First-principles data

Crystal  System  Theory  Remark  Harmonic frequency [1/cm]
OH-terminated amorphous SiO2 (4.1 OH nm⁻²)  band of the antisymmetric Si-Cl stretch of Cl bonded to Si (mixed with the skeletal bend at Si bonded to C, two Cl and O; one mode per cell) at the reacting site after the step O-H* + Si(nPr)Cl3 → O-Si(nPr)Cl2* + HCl, 1.5 nm² cell  rev-vdW-DF2  such values missed their lab check in r2SCAN+rVV10; one small patch, and a learned potential made the glass; the product may have lower forms  543
otherwise H-passivated Si(001)-(2×1) surface  band of the wag of BH2 bonded to Ge and Si (mixed with the Ge-B stretch of BH2 bonded to Ge and Si; bend of SiH bonded to B and two Si; the lower in wavenumber of 2 such; one mode per cell) at the reacting site after the step BH3(g) → BH2* + H* (at the two atoms of one dimer (bare Si and bare Ge)), 2.4 nm² cell  DFT-PBEsol  the product may have lower forms  584